First-principles data

Within PBEsol+D3(BJ), a neutral Sr interstitial in SrPb2F6 in Immm (36-atom cell, from the pure elements) (remark: doubtful: it includes the strain energy of another functional's geometry) is found to have a formation enthalpy of -1.39 eV.
Within SOGGA, a neutral calcium vacancy (V_Ca) in ordered KCaP0.5As0.5 in P4mm (24-atom cell, μi = μi(pure element)) (remark: doubtful: it includes the strain energy of another functional's geometry) is found to have a formation enthalpy of 4.26 eV.
A neutral selenium vacancy (V_Se) (3-fold site) in Co4AgSe8 in I-4m2 (26-atom cell, μi = μi(pure element)) was studied in GGA-PBEsol, where its formation enthalpy equals 1.93 eV.
Within rVV10, neutral antisite antimony on the silver sublattice (Sb_Ag) in FrRb2Ag3Sb2 in R-3m (32-atom cell, μi = μi(pure element)) (remark: doubtful: it includes the strain energy of another functional's geometry) is found to have a formation enthalpy of 0.84 eV.
Within MACE-MPA-0 (machine-learned potential), a neutral Ga vacancy (next to 2 N) in Ga4NP2Sb in Pmm2 (32-atom cell, from the pure elements) is found to have a formation enthalpy of 0.55 eV.
A neutral interstitial carbon atom (C_i) in Nb2MoSi2 in P4/mbm (30-atom cell, μi = μi(pure element)) was studied in DFT-LDA (remark: doubtful: it includes the strain energy of another functional's geometry), where its formation enthalpy equals 0.38 eV.
Within MACE-MPA-0 (machine-learned potential), a neutral interstitial copper atom (Cu_i) in In6PAs5 in R3 (24-atom cell, μi = μi(pure element)) is found to have a formation enthalpy of 1.31 eV.
A neutral N interstitial in Hf4ZnN2S in P-6m2 (32-atom cell, from the pure elements) was studied in WC (remark: doubtful: it includes the strain energy of another functional's geometry), where its formation enthalpy equals -1.55 eV.
A neutral antimony vacancy (V_Sb) in Ca4GaSb in P4/mmm (24-atom cell, μi = μi(pure element)) was studied in GGA-PBEsol, where its formation enthalpy equals 3.47 eV.
Within GGA-PBEsol, a neutral C vacancy (site 2 of 2) in Ti6RuAlC4 in P-6m2 (48-atom cell, from the pure elements) is found to have a formation enthalpy of 1.73 eV.
Within BEEF-vdW, a neutral Zr vacancy in Zr3Ni4Si2 in P31m (27-atom cell, from the pure elements) (remark: doubtful: it includes the strain energy of another functional's geometry) is found to have a formation enthalpy of 3.46 eV.
Within HSE, neutral antisite magnesium on the niobium sublattice (Mg_Nb) in MgNbPd6 in P4/mmm (32-atom cell, μi = μi(pure element)) (remark: doubtful: it includes the strain energy of another functional's geometry) is found to have a formation enthalpy of 0.43 eV.
Within SOGGA, a neutral indium vacancy (V_In) (site 2 of 5) in In5Ga2Te5Se2 in P1 (42-atom cell, μi = μi(pure element)) (remark: doubtful: it includes the strain energy of another functional's geometry) is found to have a formation enthalpy of 0.25 eV.
Within HSE, a neutral arsenic vacancy (V_As) (site 3 of 5) in ordered Ga0.125Al0.875As in Amm2 (64-atom cell, μi = μi(pure element)) (remark: doubtful: it includes the strain energy of another functional's geometry) is found to have a formation enthalpy of 4.75 eV.
Within PET-OMAD-S (machine-learned potential), a neutral aluminum vacancy (V_Al) (site 2 of 2) in Hf4Ti2Al3C3 in C2/c (24-atom cell, μi = μi(pure element)) is found to have a formation enthalpy of 2.12 eV.
A neutral palladium vacancy (V_Pd) (11-fold site) in NbPd5Zn in P4/mmm (28-atom cell, μi = μi(pure element)) was studied in r2SCAN-L (remark: doubtful: it includes the strain energy of another functional's geometry), where its formation enthalpy equals 1.66 eV.
Within mBEEF, a neutral oxygen vacancy (V_O) (site 1 of 2) in TiSiO4 (titanium orthosilicate) in P63mc (36-atom cell, μi = μi(pure element)) (remark: doubtful: it includes the strain energy of another functional's geometry) is found to have a formation enthalpy of 6.22 eV.
A neutral Ca vacancy in Ca2Pt7CuP3 in I-4m2 (26-atom cell, from the pure elements) was studied in HSE (remark: doubtful: it includes the strain energy of another functional's geometry), where its formation enthalpy equals 4.13 eV.
Within DFT-LDA, a neutral calcium vacancy (V_Ca) in CaScS2 in R-3m (28-atom cell, μi = μi(pure element)) (remark: doubtful: it includes the strain energy of another functional's geometry) is found to have a formation enthalpy of 2.50 eV.
A neutral gallium vacancy (V_Ga) (5-fold site) in SrAg3Ga9 in P-1 (26-atom cell, μi = μi(pure element)) was studied in GGA-PBEsol (remark: doubtful: a label or description may not fit the structure that was computed), where its formation enthalpy equals 0.46 eV.
Within r²SCAN, neutral antisite germanium on the silicon sublattice (Ge_Si) (next to 2 Ge and 2 Si) in ordered Si0.5Ge0.5 in R3 (germanium-rich, 32 atoms/cell) is found to have a formation enthalpy of 0.36 eV.
Within GGA-PBEsol, neutral antisite iron on the platinum sublattice (Fe_Pt) (next to 4 Fe, 4 Ni and 4 Pt) in FePt4Ni3 in P4mm (32-atom cell, μi = μi(pure element)) is found to have a formation enthalpy of 0.05 eV.
A neutral F interstitial in SnHfGe2O7 in C2 (33-atom cell, from the pure elements) was studied in SevenNet-l3i5 (machine-learned potential), where its formation enthalpy equals -2.05 eV.
Neutral antisite iridium on the tungsten sublattice (Ir_W) in W6IrCo in Pm-3 (32-atom cell, μi = μi(pure element)) was studied in GGA-PBEsol, where its formation enthalpy equals -0.31 eV.